Calculated properties

body-centered cubic K(110)/hexagonal MoSe$_{2}$(0001) junction by r²SCAN+rVV10 (remark: this method failed a lab check: work of separation) -> work of separation (WoS) 0.607 J m⁻²
orthorhombic perovskite BaTiO$_{3}$(010)/tetragonal Bi$_{2}$OS$_{2}$(001) junction, fit 2 by r²SCAN+rVV10 -> work of separation (WoS) 0.550 J m⁻², shortest interatomic distance across the interface 2.60 Å, interface dipole Δ -0.697 eV
Bi(0001) bonded to BaO-terminated BaZrO$_{3}$(001) by r²SCAN+rVV10 (remark: this method failed a lab check: a work of adhesion's change between two substrates) -> interfacial cleavage energy 0.390 J m⁻², work of adhesion W$_{ad}$ (at most 2γ_metal) 0.392 J m⁻², wetting angle θ 74.9 degrees
Fm-3m Al(111) on Pnma TiSi(001) by r²SCAN+rVV10 -> work of separation (WoS) 2.34 J m⁻², shortest interatomic distance across the interface 2.48 Å, contact potential V$_{c}$ 0.0816 eV
Ir(111) on MgO(110) (rock salt structure) by r²SCAN+rVV10 (remark: this method failed a lab check: a work of adhesion's change between two substrates) -> interfacial cleavage energy 2.16 J m⁻², work of adhesion W$_{ad}$ (at most 2γ_metal) 2.16 J m⁻², wetting angle θ 105 degrees
hexagonal Ta$_{4}$AlC$_{3}$(0001)/cubic SrO(100) junction by r²SCAN+rVV10 (remark: this method failed a lab check: work of separation) -> work of separation (WoS) 0.973 J m⁻²
cubic AlAs(110)/orthorhombic perovskite YScO$_{3}$(100) junction, fit 2 by r²SCAN+rVV10 -> work of separation (WoS) 1.90 J m⁻², shortest interatomic distance across the interface 1.79 Å, interface dipole Δ 1.32 eV
cubic ScPd$_{3}$(111)/hexagonal Ru(0001) junction by r²SCAN+rVV10 -> work of separation (WoS) 4.51 J m⁻², shortest interatomic distance across the interface 2.76 Å, contact potential V$_{c}$ -0.550 eV